SevenNet-l3i5 (machine-learned potential) run on HfTiSe4 (space group Imma), neutral Ti-on-Hf antisite, 24-atom cell, from the pure elements finished: defect formation energy = 0.66 eV
HSE06 run on trigonal SrLa2 (space group No. 164), (10-11) surface plane, 12.4 Å film finished: vacuum work function = 2.66 eV